## Sc6Ni2Sb (Immm)
r2SCAN meta-GGA results
Drude plasma frequency: 1.40 eV
RMS Fermi velocity: 1.46 ×10⁵ m/s
ρ0 × λ: 40.7 ×10⁻¹⁶ Ω m²
minimum unscreened plasma frequency: 1.26 eV
largest principal plasma frequency: 1.52 eV
ρ0λ along the best axis: 36.8 ×10⁻¹⁶ Ω m²